Relaxed structures from a DFT study of interstitial O near the interface of Al2O3 on GaN(0001)

They can include metastable forms and reference structures, such as a clean host or a free molecule. Learned potentials proposed many of the starting structures, and made any amorphous part.

A periodic cell (Al52Ga75H4N75O80, charge +2, net moment 2 μB), relaxed in r2SCAN:
286
Lattice="11.4785 0 0 -0.4415 11.47 0 -0.3313 -0.3754 23.6772" pbc="T T T"
N 7.866 5.483 0.031
N 0.795 10.082 0.028
N 8.743 2.453 0.097
N 2.526 3.998 0.064
N 10.955 4.778 0.107
N 6.538 0.165 0.236
N 0.338 1.682 0.181
N 4.751 6.253 0.15
N 1.685 7.052 0.232
N 6.967 8.546 0.168
N 3.907 9.361 0.189
N 10.053 7.823 0.282
N 9.161 10.887 0.269
Ga 5.153 1.484 0.645
Ga 2.159 2.192 0.68
Ga 10.477 3.003 0.747
Ga 7.355 3.723 0.651
Ga 4.31 4.457 0.725
Ga 6.555 6.722 0.731
Ga 2.539 10.628 0.716
Ga 8.309 0.73 0.82
Ga 1.225 5.232 0.775
Ga 9.582 5.992 0.777
Ga 3.481 7.558 0.78
Ga 0.351 8.35 0.809
Ga 8.708 9.084 0.847
Ga 5.666 9.824 0.808
Ga 10.971 11.334 0.777
N 5.176 1.441 2.648
N 2.111 2.193 2.663
N 10.503 2.962 2.709
N 7.398 3.708 2.666
N 4.305 4.482 2.703
N 1.229 5.253 2.728
N 9.618 6.001 2.737
N 6.531 6.748 2.714
N 3.434 7.544 2.728
N 2.53 10.623 2.692
N 10.95 11.367 2.731
N 8.296 0.685 2.756
N 0.363 8.321 2.754
N 8.746 9.082 2.793
N 5.652 9.841 2.797
Ga 6.989 8.52 3.224
Ga 6.515 0.22 3.306
Ga 3.427 0.933 3.327
Ga 0.355 1.691 3.34
Ga 5.638 3.212 3.313
Ga 2.546 3.966 3.339
Ga 7.857 5.467 3.328
Ga 4.753 6.258 3.325
Ga 3.825 9.338 3.304
Ga 8.734 2.475 3.353
Ga 10.948 4.734 3.364
Ga 1.672 7.026 3.37
Ga 10.079 7.779 3.355
Ga 0.788 10.104 3.382
Ga 9.18 10.884 3.371
O 7.027 8.509 5.225
N 6.522 0.187 5.277
N 3.424 0.926 5.301
N 0.344 1.679 5.306
N 8.74 2.445 5.322
N 5.643 3.217 5.286
N 2.541 3.974 5.307
N 10.947 4.731 5.325
N 7.866 5.492 5.29
N 4.765 6.299 5.295
N 1.674 7.029 5.329
N 10.073 7.778 5.317
N 3.85 9.339 5.281
N 0.776 10.093 5.335
N 9.16 10.864 5.336
Ga 5.639 9.852 5.599
Ga 5.172 1.45 5.947
Ga 7.409 3.706 5.943
Ga 4.306 4.489 5.913
Ga 6.527 6.679 5.937
Ga 3.428 7.56 5.946
Ga 11.387 -0.086 5.981
Ga 8.277 0.671 5.971
Ga 2.097 2.195 5.968
Ga 10.51 2.95 5.967
Ga 1.225 5.246 5.974
Ga 9.627 5.995 5.959
Ga 0.364 8.304 5.976
Ga 8.855 9.088 5.97
Ga 2.528 10.632 5.966
N 6.009 9.529 7.474
N 11.348 -0.09 7.935
N 8.25 0.657 7.933
N 5.129 1.526 7.899
N 2.075 2.207 7.931
N 10.512 2.944 7.928
N 7.409 3.706 7.897
N 4.293 4.552 7.857
N 1.211 5.254 7.945
N 9.615 5.999 7.909
N 6.569 6.73 7.862
N 3.422 7.595 7.899
N 0.368 8.303 7.931
N 8.845 9.054 7.897
N 2.437 10.664 7.919
N 5.272 10.224 8.235
Ga 5.604 3.301 8.515
Ga 2.56 3.982 8.542
Ga 4.762 6.321 8.501
Ga 3.389 0.952 8.601
Ga 0.331 1.665 8.629
Ga 8.754 2.45 8.554
Ga 10.912 4.729 8.585
Ga 7.876 5.458 8.57
Ga 1.668 7.026 8.586
Ga 10.127 7.74 8.6
Ga 7.191 8.397 8.553
Ga 0.705 10.094 8.622
Ga 9.162 10.874 8.6
Ga 6.507 0.498 8.726
Ga 3.564 9.34 8.675
N 5.613 3.261 10.441
N 4.772 6.337 10.409
N 6.971 8.664 10.416
N 8.732 2.448 10.486
N 2.593 3.981 10.496
N 7.808 5.525 10.521
N 10.058 7.744 10.54
N 9.189 10.879 10.531
N 6.466 0.309 10.624
N 3.379 0.925 10.553
N 0.322 1.628 10.613
N 10.869 4.738 10.553
N 1.685 7.025 10.561
N 3.788 9.366 10.553
N 0.769 10.018 10.578
Ga 1.213 5.212 11.021
Ga 7.38 3.711 11.066
Ga 4.363 4.571 11.081
Ga 6.498 6.851 11.096
Ga 3.465 7.563 11.147
Ga 8.768 9.104 11.116
Ga 5.6 9.929 11.057
Ga 8.296 0.681 11.245
Ga 2.091 2.221 11.192
Ga 10.469 2.929 11.161
Ga 5.079 1.568 11.252
Ga 9.532 6.01 11.297
Ga 0.327 8.233 11.276
Ga 2.485 10.627 11.258
Ga -0.534 11.274 11.32
H 8.411 0.61 12.766
O 1.112 5.036 12.845
O 6.604 7.401 12.829
O 7.305 3.334 12.877
O 4.823 4.826 12.89
O 3.884 7.48 12.921
O 9.079 8.963 12.926
O 5.325 9.974 12.872
O 4.652 2.06 13.001
O 1.814 2.448 13.013
O 10.396 3.011 13.083
O 9.039 6.125 13.137
O -0.244 10.717 13.098
O 2.555 10.832 13.114
O 0.228 7.853 13.163
Al 8.156 7.672 13.69
Al 5.609 3.373 13.771
Al 0.526 3.587 13.804
Al 5.305 8.361 13.826
Al 8.733 2.903 13.897
Al 4.031 6.033 13.963
Al 0.843 6.383 13.956
Al 4.164 10.858 13.966
Al 10.577 9.212 14.094
Al 1.134 11.154 14.334
Al 2.927 2.409 14.432
O 8.654 1.338 14.764
O -0.278 5.231 14.839
O 2.427 6.204 14.778
Al 9.351 5.734 14.929
O 6.971 8.622 14.856
O 5.542 0.485 14.974
O 4.117 3.714 14.978
O 4.268 9.405 14.989
O 5.101 6.85 15.072
O 9.648 7.632 15.098
O 0.424 0.789 15.189
O 3.065 0.759 15.2
O 6.639 2.994 15.234
O 8.969 4.022 15.185
O 0.709 9.621 15.232
O 9.442 10.26 15.22
O 1.419 3.136 15.324
Al 10.152 0.518 15.391
Al 7.023 1.18 15.588
O 7.54 5.955 15.646
Al 7.961 9.648 15.946
Al 6.511 7.323 16.144
Al 7.456 4.237 16.292
Al 4.5 0.856 16.485
Al 2.422 6.521 16.52
Al 0.663 2.015 16.62
Al -0.137 5.113 16.646
O 7.247 11.098 16.556
Al 4.331 4.001 16.724
Al 4.083 9.17 16.683
O 10.344 1.504 16.831
O 0.729 6.591 16.865
O 2.606 8.235 16.856
Al 0.968 9.068 16.889
O 9.735 5.834 16.959
Al 9.618 7.62 17.032
O 7.969 8.279 17.088
O 6.143 1.446 17.195
O 3.819 2.393 17.249
O 5.914 4.556 17.364
O 3.208 5.236 17.43
O 5.335 8.06 17.361
O 10.751 8.925 17.433
O 0.079 3.606 17.497
O 3.984 10.773 17.457
O 8.497 3.834 17.772
Al 9.524 2.457 18.028
Al 7.131 0.369 18.074
O 1.534 1.416 18.12
O 1.551 9.855 18.468
Al 9.06 5.369 18.698
O 8.485 1.181 18.754
Al 3.279 2.317 18.932
O 9.695 7.226 19.004
Al 5.073 7.682 19.072
Al 10.273 9.324 19.114
Al 1.535 -0.017 19.194
Al 5.886 4.642 19.192
O 5.904 10.798 19.255
O -0.629 11.041 19.294
Al 0.315 3.476 19.367
O 2.143 3.679 19.372
O 10.705 4.964 19.45
Al 2.92 5.329 19.377
O 4.643 6.018 19.442
O 1.664 6.65 19.446
O 3.749 8.822 19.433
O 8.685 10.131 19.381
Al 4.093 10.663 19.36
O 10.553 2.216 19.481
O 3.396 0.609 19.6
Al 1.942 8.454 19.645
Al 9.865 0.514 19.674
O 4.806 3.269 19.654
O 7.53 5.215 19.703
Al -0.198 6.674 19.815
O 6.501 8.097 19.945
Al 7.11 9.693 19.87
O 0.111 8.514 20.08
O 1.579 -0.282 21.131
O 6.728 2.074 21.339
O 0.53 3.609 21.304
O 3.029 5.148 21.304
O 3.982 10.628 21.33
O 9.332 0.638 21.409
Al 5.234 2.932 21.521
O 5.804 4.762 21.527
O 2.039 8.646 21.472
O 3.414 2.286 21.558
O 8.957 3.855 21.57
Al 7.6 5.126 21.628
O 10.788 6.317 21.556
O 7.233 9.761 21.647
Al 3.165 0.462 21.657
O 8.017 6.917 21.735
O 10.026 9.259 21.743
Al 0.475 9.589 21.749
Al 2.232 3.638 21.838
O 4.834 7.645 21.754
Al 8.346 2.132 21.88
Al 10.606 4.513 21.892
Al 6.632 8.069 21.881
Al 4.478 5.893 21.954
Al 3.665 9.006 21.997
Al 9.631 7.522 22.127
Al 8.768 10.48 22.12
H -0.014 1.286 22.836
H 6.238 -0.251 22.891
H 1.345 6.7 22.888
N 3.09 0.508 23.642
N 5.264 2.858 23.646

A periodic cell (Al52Ga75H4N75O80), relaxed in r2SCAN:
286
Lattice="11.4785 0 0 -0.4415 11.47 0 -0.3313 -0.3754 23.6772" pbc="T T T"
N 7.867 5.489 0.025
N 0.792 10.089 0.022
N 8.743 2.454 0.094
N 2.525 4.003 0.072
N 10.957 4.782 0.108
N 4.752 6.261 0.144
N 6.537 0.172 0.225
N 0.336 1.686 0.182
N 1.687 7.058 0.232
N 6.968 8.552 0.15
N 3.907 9.369 0.18
N 10.054 7.828 0.274
N 9.157 10.889 0.264
Ga 5.153 1.488 0.656
Ga 2.158 2.193 0.693
Ga 7.356 3.729 0.66
Ga 4.312 4.466 0.734
Ga 6.556 6.733 0.739
Ga 2.54 10.632 0.726
Ga 8.303 0.732 0.83
Ga 10.475 3.007 0.757
Ga 1.225 5.24 0.789
Ga 9.582 5.999 0.784
Ga 3.484 7.568 0.791
Ga 0.35 8.355 0.815
Ga 5.668 9.829 0.811
Ga 10.966 11.337 0.786
Ga 8.703 9.085 0.855
N 5.173 1.446 2.644
N 2.107 2.2 2.665
N 10.498 2.965 2.712
N 7.397 3.714 2.663
N 4.305 4.491 2.702
N 1.228 5.261 2.732
N 9.617 6.007 2.735
N 6.532 6.759 2.708
N 3.438 7.557 2.729
N 2.528 10.629 2.689
N 10.944 11.37 2.732
N 8.286 0.685 2.756
N 0.361 8.325 2.752
N 8.74 9.084 2.788
N 5.653 9.845 2.769
Ga 6.502 0.207 3.336
Ga 3.425 0.937 3.34
Ga 5.636 3.216 3.325
Ga 7.853 5.475 3.342
Ga 4.756 6.271 3.342
Ga 6.978 8.535 3.269
Ga 3.841 9.355 3.336
Ga 0.35 1.693 3.353
Ga 8.726 2.471 3.37
Ga 2.547 3.973 3.353
Ga 10.946 4.739 3.377
Ga 1.678 7.038 3.386
Ga 10.073 7.787 3.373
Ga 0.787 10.109 3.394
Ga 9.17 10.884 3.389
O 7.048 8.488 5.217
N 6.492 0.198 5.274
N 3.412 0.937 5.299
N 0.338 1.68 5.31
N 8.731 2.435 5.327
N 5.637 3.231 5.285
N 2.542 3.981 5.311
N 10.949 4.731 5.329
N 7.865 5.491 5.291
N 4.768 6.312 5.297
N 1.681 7.038 5.333
N 10.072 7.782 5.321
N 3.839 9.367 5.278
N 0.762 10.098 5.335
N 9.146 10.861 5.341
Ga 5.62 9.87 5.812
Ga 4.31 4.506 5.928
Ga 11.37 -0.09 5.994
Ga 8.242 0.65 6
Ga 5.166 1.46 5.963
Ga 2.093 2.2 5.98
Ga 10.498 2.947 5.976
Ga 7.407 3.707 5.955
Ga 1.229 5.257 5.984
Ga 9.624 5.999 5.968
Ga 6.531 6.702 5.964
Ga 3.444 7.593 5.968
Ga 0.362 8.307 5.989
Ga 8.826 9.085 6.002
Ga 2.518 10.639 5.982
N 6.082 9.478 7.506
N 11.335 -0.095 7.941
N 8.238 0.653 7.949
N 5.119 1.553 7.9
N 2.073 2.209 7.938
N 10.508 2.937 7.931
N 7.415 3.686 7.901
N 4.297 4.564 7.866
N 1.221 5.258 7.949
N 9.633 5.982 7.913
N 6.603 6.666 7.873
N 3.431 7.609 7.907
N 0.389 8.293 7.937
N 8.909 9.022 7.914
N 2.412 10.671 7.919
Ga 5.606 3.296 8.521
Ga 2.57 3.985 8.54
Ga 4.785 6.349 8.49
Ga 7.171 8.418 8.501
N 5.323 10.181 8.521
Ga 3.403 0.939 8.597
Ga 0.328 1.655 8.621
Ga 8.742 2.423 8.556
Ga 10.925 4.718 8.581
Ga 7.891 5.436 8.573
Ga 1.701 7.04 8.59
Ga 10.147 7.726 8.605
Ga 0.712 10.091 8.62
Ga 9.137 10.85 8.591
Ga 6.458 0.411 8.725
Ga 3.656 9.393 8.662
N 4.775 6.35 10.402
N 7.017 8.611 10.405
N 8.738 2.449 10.488
N 5.605 3.269 10.454
N 2.596 3.982 10.499
N 7.824 5.499 10.527
N 10.079 7.725 10.55
N 9.174 10.87 10.532
N 3.376 0.927 10.565
N 0.318 1.624 10.609
N 10.88 4.726 10.553
N 1.682 7.011 10.569
N 3.708 9.346 10.592
N 0.748 10.023 10.582
N 6.462 0.365 10.699
Ga 5.584 9.915 10.858
Ga 1.216 5.209 11.015
Ga 10.469 2.922 11.145
Ga 7.38 3.697 11.057
Ga 4.369 4.593 11.063
Ga 6.516 6.846 11.067
Ga 8.766 9.084 11.093
Ga 2.086 2.221 11.175
Ga 3.46 7.561 11.161
Ga 8.286 0.683 11.25
Ga 5.069 1.581 11.278
Ga 9.54 5.997 11.282
Ga 0.337 8.232 11.264
Ga 2.472 10.621 11.264
Ga -0.554 11.27 11.303
H 8.571 0.688 12.758
O 1.117 5.038 12.849
O 6.621 7.329 12.83
O 5.351 9.877 12.783
O 7.304 3.319 12.884
O 4.854 4.842 12.867
O 3.868 7.405 12.942
O 9.095 8.958 12.92
O 4.577 2.14 13.046
O 1.798 2.451 13.005
O 10.402 3.015 13.08
O 9.059 6.116 13.138
O -0.228 10.728 13.092
O 2.588 10.865 13.14
O 0.241 7.875 13.178
Al 8.168 7.662 13.661
Al 5.621 3.421 13.752
Al 0.529 3.583 13.792
Al 5.313 8.285 13.765
Al 8.75 2.885 13.871
Al 0.836 6.388 13.947
Al 4.244 10.752 13.879
Al 4.011 5.957 14.006
Al 10.59 9.231 14.063
Al 1.151 11.209 14.318
Al 2.974 2.452 14.37
O 8.631 1.347 14.788
O -0.294 5.247 14.839
O 2.393 6.219 14.811
O 6.982 8.589 14.84
O 5.507 0.453 14.919
Al 9.342 5.724 14.921
O 4.085 3.859 14.964
O 4.297 9.351 14.957
O 0.394 0.833 15.133
O 5.102 6.805 15.081
O 9.659 7.623 15.105
O 3.003 0.852 15.243
O 6.579 2.996 15.248
O 8.956 4.002 15.175
O 0.73 9.691 15.245
O 9.446 10.254 15.21
O 1.414 3.177 15.323
Al 10.138 0.513 15.377
Al 6.983 1.165 15.555
O 7.543 5.934 15.651
Al 7.964 9.624 15.922
Al 6.508 7.305 16.125
Al 7.452 4.22 16.29
Al 4.457 0.85 16.44
Al 2.386 6.514 16.547
O 7.225 11.068 16.522
Al 0.675 2.002 16.582
Al -0.156 5.068 16.634
Al 4.076 9.147 16.647
Al 4.341 4.037 16.719
O 10.359 1.436 16.848
O 2.572 8.24 16.856
Al 0.982 9.157 16.895
O 9.723 5.819 16.962
O 0.721 6.5 16.97
Al 9.635 7.611 17.014
O 7.98 8.271 17.083
O 6.115 1.405 17.161
O 3.837 2.424 17.23
O 5.33 8.052 17.35
O 5.925 4.563 17.382
O 10.775 8.918 17.429
O 3.956 10.757 17.417
O 0.007 3.555 17.491
O 3.228 5.26 17.454
O 8.498 3.813 17.769
Al 7.132 0.354 18.038
Al 9.558 2.452 18.005
O 1.538 1.416 18.1
O 1.564 9.884 18.485
O 8.482 1.176 18.722
Al 9.061 5.358 18.687
Al 3.283 2.329 18.905
O 9.706 7.231 18.998
Al 5.071 7.683 19.062
Al 10.269 9.31 19.109
Al 1.528 0.004 19.203
Al 5.891 4.647 19.206
O 5.895 10.793 19.224
O 2.132 3.682 19.344
Al 4.078 10.665 19.326
O -0.632 11.033 19.296
Al 0.308 3.466 19.367
O 10.708 4.958 19.444
Al 2.926 5.327 19.381
O 3.747 8.822 19.418
O 8.679 10.126 19.359
O 10.55 2.202 19.49
O 4.65 6.024 19.459
O 1.683 6.655 19.479
O 3.401 0.624 19.583
Al 1.945 8.459 19.647
Al 9.85 0.504 19.657
O 4.799 3.278 19.657
O 7.54 5.213 19.703
Al -0.186 6.67 19.797
O 6.5 8.099 19.934
Al 7.103 9.696 19.854
O 0.117 8.515 20.072
O 1.578 -0.262 21.129
O 6.729 2.086 21.331
O 0.535 3.61 21.302
O 3.038 5.133 21.304
O 3.978 10.635 21.312
O 9.317 0.634 21.395
Al 5.232 2.937 21.53
O 5.81 4.768 21.52
O 10.791 6.318 21.544
O 2.041 8.667 21.468
O 3.411 2.289 21.56
O 8.964 3.856 21.57
Al 7.607 5.13 21.635
O 7.23 9.767 21.629
Al 3.168 0.468 21.661
O 8.021 6.923 21.723
O 4.831 7.653 21.744
O 10.023 9.264 21.728
Al 0.474 9.602 21.748
Al 8.346 2.135 21.881
Al 2.233 3.636 21.856
Al 10.611 4.516 21.896
Al 6.632 8.073 21.877
Al 4.48 5.9 21.951
Al 3.668 9.018 21.998
Al 9.635 7.525 22.122
Al 8.762 10.482 22.119
H -0.014 1.29 22.838
H 6.238 -0.236 22.88
H 1.347 6.704 22.889
N 3.09 0.512 23.639
N 5.263 2.865 23.64

A periodic cell (Al52Ga75H4N75O80, charge +2), relaxed in r2SCAN:
286
Lattice="11.4785 0 0 -0.4415 11.47 0 -0.3313 -0.3754 23.6772" pbc="T T T"
N 7.859 5.474 0.034
N 0.786 10.077 0.025
N 8.735 2.442 0.103
N 2.522 3.991 0.064
N 10.947 4.768 0.108
N 6.53 0.154 0.24
N 0.332 1.676 0.182
N 4.747 6.244 0.151
N 1.676 7.043 0.228
N 6.961 8.539 0.168
N 3.898 9.352 0.188
N 10.044 7.815 0.281
N 9.152 10.881 0.27
Ga 5.148 1.473 0.652
Ga 2.154 2.184 0.68
Ga 7.348 3.715 0.658
Ga 4.306 4.447 0.727
Ga 6.55 6.714 0.732
Ga 2.53 10.622 0.713
Ga 8.297 0.72 0.828
Ga 10.469 2.995 0.751
Ga 1.218 5.222 0.774
Ga 9.575 5.984 0.777
Ga 3.472 7.546 0.776
Ga 0.344 8.342 0.804
Ga 8.701 9.078 0.848
Ga 5.657 9.812 0.809
Ga 10.962 11.328 0.776
N 5.174 1.422 2.66
N 2.106 2.186 2.664
N 10.491 2.95 2.714
N 7.39 3.697 2.675
N 4.303 4.468 2.707
N 1.22 5.24 2.726
N 9.61 5.992 2.737
N 6.526 6.739 2.716
N 3.424 7.528 2.723
N 0.355 8.312 2.748
N 2.515 10.618 2.687
N 10.938 11.362 2.729
N 8.279 0.671 2.765
N 8.738 9.075 2.793
N 5.636 9.821 2.796
Ga 6.982 8.512 3.227
Ga 6.503 0.188 3.326
Ga 3.421 0.924 3.329
Ga 0.349 1.684 3.341
Ga 5.633 3.194 3.322
Ga 2.541 3.958 3.34
Ga 7.85 5.457 3.331
Ga 4.748 6.247 3.323
Ga 3.804 9.325 3.293
Ga 8.723 2.46 3.363
Ga 10.939 4.724 3.364
Ga 1.661 7.015 3.364
Ga 10.071 7.77 3.352
Ga 0.773 10.097 3.375
Ga 9.17 10.878 3.375
O 7.03 8.503 5.228
N 6.506 0.115 5.305
N 3.42 0.921 5.304
N 0.342 1.677 5.308
N 8.725 2.423 5.335
N 5.639 3.185 5.301
N 2.54 3.971 5.308
N 10.937 4.72 5.325
N 7.859 5.483 5.296
N 4.764 6.289 5.295
N 1.656 7.013 5.32
N 10.069 7.768 5.312
N 3.787 9.322 5.264
N 0.748 10.088 5.325
N 9.151 10.863 5.339
Ga 5.573 9.771 5.626
Ga 7.403 3.697 5.949
Ga 4.309 4.475 5.914
Ga 6.527 6.687 5.934
Ga 3.407 7.539 5.934
Ga 11.376 -0.085 5.981
Ga 8.256 0.646 5.991
Ga 5.177 1.408 5.964
Ga 2.096 2.195 5.969
Ga 10.5 2.94 5.969
Ga 1.216 5.236 5.972
Ga 9.622 5.989 5.958
Ga 0.357 8.297 5.971
Ga 8.866 9.087 5.97
Ga 2.491 10.635 5.955
N 6.003 9.548 7.496
N 11.345 -0.069 7.933
N 5.159 1.465 7.927
N 2.088 2.221 7.932
N 10.512 2.95 7.929
N 7.407 3.724 7.904
N 4.315 4.55 7.86
N 1.215 5.258 7.943
N 9.62 6.005 7.909
N 6.58 6.802 7.858
N 3.422 7.602 7.883
N 0.384 8.305 7.926
N 8.916 9.069 7.895
N 2.375 10.694 7.9
N 8.246 0.657 7.959
N 5.261 10.221 8.255
Ga 5.615 3.281 8.523
Ga 2.571 3.995 8.541
Ga 4.776 6.344 8.488
Ga 7.254 8.475 8.544
Ga 3.387 0.951 8.603
Ga 0.339 1.678 8.627
Ga 8.755 2.46 8.559
Ga 10.916 4.733 8.585
Ga 7.875 5.487 8.569
Ga 1.677 7.031 8.582
Ga 10.152 7.739 8.603
Ga 3.526 9.38 8.598
Ga 0.682 10.102 8.62
Ga 9.178 10.891 8.609
Ga 6.538 0.462 8.823
N 5.618 3.269 10.448
N 4.789 6.353 10.394
N 6.998 8.692 10.41
N 8.744 2.469 10.49
N 2.605 3.997 10.494
N 7.816 5.54 10.518
N 10.073 7.752 10.542
N 3.814 9.391 10.489
N 9.204 10.895 10.539
N 3.393 0.939 10.555
N 0.331 1.64 10.61
N 10.882 4.753 10.553
N 1.701 7.039 10.556
N 0.778 10.027 10.576
N 6.492 0.346 10.716
Ga 1.226 5.227 11.021
Ga 7.387 3.726 11.068
Ga 4.374 4.592 11.073
Ga 6.513 6.876 11.08
Ga 3.486 7.586 11.118
Ga 8.789 9.118 11.121
Ga 5.62 9.949 11.052
Ga 2.098 2.236 11.184
Ga 10.483 2.945 11.162
Ga 2.501 10.637 11.24
Ga 8.333 0.71 11.28
Ga 5.08 1.59 11.282
Ga 9.542 6.021 11.296
Ga 0.341 8.243 11.278
Ga -0.519 11.287 11.325
H 8.542 0.662 12.79
O 1.121 5.042 12.845
O 6.614 7.415 12.817
O 7.306 3.333 12.878
O 4.835 4.845 12.881
O 3.888 7.492 12.9
O 9.089 8.971 12.93
O 5.315 9.968 12.863
O 4.62 2.097 13.025
O 1.817 2.451 13.002
O 10.406 3.021 13.084
O 9.044 6.131 13.135
O -0.234 10.722 13.1
O 2.562 10.828 13.099
O 0.233 7.859 13.163
Al 8.162 7.679 13.687
Al 5.613 3.4 13.778
Al 0.54 3.59 13.804
Al 5.31 8.364 13.817
Al 8.742 2.903 13.895
Al 4.031 6.044 13.952
Al 0.846 6.389 13.956
Al 4.162 10.853 13.966
Al 10.585 9.219 14.096
Al 1.142 11.158 14.332
Al 2.961 2.411 14.398
O 8.658 1.348 14.78
O -0.273 5.235 14.839
O 2.431 6.22 14.774
Al 9.354 5.737 14.927
O 6.976 8.627 14.851
O 5.55 0.487 14.963
O 4.121 3.745 14.974
O 4.271 9.405 14.988
O 5.106 6.859 15.057
O 9.649 7.635 15.099
O 0.433 0.791 15.191
O 3.078 0.755 15.181
O 6.634 2.999 15.237
O 8.967 4.028 15.18
O 0.713 9.623 15.232
O 9.447 10.267 15.222
O 1.441 3.135 15.313
Al 10.161 0.524 15.397
Al 7.024 1.184 15.589
O 7.54 5.958 15.646
Al 7.965 9.651 15.943
Al 6.512 7.328 16.138
Al 7.456 4.241 16.291
Al 4.503 0.856 16.479
Al 2.424 6.526 16.516
Al 0.679 2.026 16.614
Al -0.132 5.124 16.647
O 7.246 11.097 16.555
Al 4.328 4.007 16.722
Al 4.086 9.172 16.682
O 10.356 1.517 16.831
O 0.728 6.61 16.856
O 2.61 8.237 16.857
Al 0.966 9.059 16.887
O 9.736 5.835 16.958
Al 9.616 7.621 17.031
O 7.967 8.283 17.086
O 6.142 1.443 17.194
O 3.819 2.394 17.239
O 5.913 4.559 17.365
O 3.203 5.239 17.43
O 5.335 8.056 17.358
O 10.747 8.926 17.433
O 0.102 3.618 17.492
O 3.984 10.774 17.454
O 8.498 3.834 17.769
Al 9.52 2.454 18.027
Al 7.129 0.364 18.073
O 1.542 1.417 18.118
O 1.548 9.851 18.467
Al 9.057 5.368 18.698
O 8.484 1.177 18.75
Al 3.273 2.312 18.922
O 9.69 7.223 19.003
Al 5.07 7.677 19.07
Al 10.271 9.326 19.113
Al 1.536 -0.019 19.191
Al 5.883 4.638 19.192
O 5.903 10.794 19.254
O -0.63 11.043 19.291
Al 0.316 3.478 19.363
O 2.144 3.676 19.374
O 10.703 4.963 19.446
Al 2.916 5.327 19.377
O 4.64 6.014 19.442
O 1.658 6.648 19.445
O 3.747 8.819 19.431
O 8.683 10.13 19.384
Al 4.091 10.66 19.36
O 10.553 2.218 19.476
O 3.396 0.606 19.599
Al 1.939 8.451 19.643
Al 9.864 0.515 19.676
O 4.804 3.262 19.651
O 7.528 5.209 19.703
Al -0.203 6.673 19.817
O 6.498 8.093 19.944
Al 7.108 9.689 19.87
O 0.106 8.513 20.079
O 1.577 -0.285 21.13
O 6.723 2.065 21.341
O 0.526 3.607 21.302
O 3.024 5.145 21.304
O 3.979 10.623 21.33
O 9.329 0.635 21.41
Al 5.229 2.923 21.518
O 5.799 4.753 21.527
O 2.035 8.642 21.47
O 3.412 2.282 21.561
O 8.952 3.847 21.572
Al 7.595 5.118 21.628
O 10.781 6.311 21.556
O 7.228 9.756 21.646
Al 3.162 0.457 21.657
O 8.01 6.909 21.736
O 10.019 9.254 21.744
Al 0.47 9.586 21.747
Al 2.23 3.633 21.836
O 4.829 7.639 21.754
Al 8.339 2.125 21.885
Al 10.601 4.506 21.893
Al 6.626 8.063 21.88
Al 4.474 5.887 21.955
Al 3.661 9.001 21.996
Al 9.623 7.517 22.127
Al 8.761 10.475 22.12
H -0.021 1.282 22.837
H 6.231 -0.26 22.894
H 1.336 6.689 22.884
N 3.086 0.502 23.643
N 5.259 2.847 23.652
